{"compound": "hafnium cobalt nickel phosphide Hf₄CoNiP₂", "space_group": "#6", "method": "r²SCAN", "minimum nickel–phosphorus bond distance d_min [Å]": 2.28, "minimum cobalt–phosphorus bond distance d_min [Å]": 2.31, "minimum hafnium–cobalt bond distance d_min [Å]": 2.60, "minimum hafnium–nickel bond distance d_min [Å]": 2.66}
{"compound": "La2Pt3AlSi4", "space_group": "P-4m2", "method": "r²SCAN", "minimum platinum–silicon bond distance d_min [Å]": 2.44, "minimum aluminum–silicon bond distance d_min [Å]": 2.57, "minimum lanthanum–silicon bond distance d_min [Å]": 3.22}
{"compound": "yttrium tin telluride Y₂SnTe", "space_group": "#141", "method": "r2SCAN+rVV10", "minimum yttrium–tin bond distance d_min [Å]": 3.04, "minimum yttrium–tellurium bond distance d_min [Å]": 3.09}
{"compound": "thallium lead hafnium telluride Tl₂PbHfTe₄", "space_group": "#15", "method": "r2SCAN+rVV10", "minimum hafnium–tellurium bond distance d_min [Å]": 2.87, "minimum lead–tellurium bond distance d_min [Å]": 3.20, "minimum thallium–tellurium bond distance d_min [Å]": 3.34}
{"compound": "intermetallic Co₈Ir", "space_group": "#139", "method": "r²SCAN", "smallest cobalt–cobalt separation d_min [Å]": 2.46, "minimum cobalt–iridium bond distance d_min [Å]": 2.55}
{"compound": "rubidium chromium tin oxide RbCrSnO₄", "space_group": "#6", "method": "r2SCAN+U", "minimum chromium–oxygen bond distance d_min [Å]": 2.01, "minimum tin–oxygen bond distance d_min [Å]": 2.05, "minimum rubidium–oxygen bond distance d_min [Å]": 2.86}
{"compound": "C₁₆H₁₆BrNO₅", "space_group": "#4", "method": "r2SCAN+rVV10", "minimum hydrogen–oxygen bond distance d_min [Å]": 0.98, "minimum carbon–hydrogen bond distance d_min [Å]": 1.08, "minimum carbon–oxygen bond distance d_min [Å]": 1.21, "minimum carbon–nitrogen bond distance d_min [Å]": 1.28, "smallest carbon–carbon separation d_min [Å]": 1.35, "minimum carbon–bromine bond distance d_min [Å]": 1.91}
{"compound": "magnesium nickel indium germanide Mg₃NiIn₃Ge₂", "space_group": "#189", "method": "r²SCAN", "minimum nickel–indium bond distance d_min [Å]": 2.67, "minimum indium–germanium bond distance d_min [Å]": 2.75, "minimum magnesium–nickel bond distance d_min [Å]": 2.78}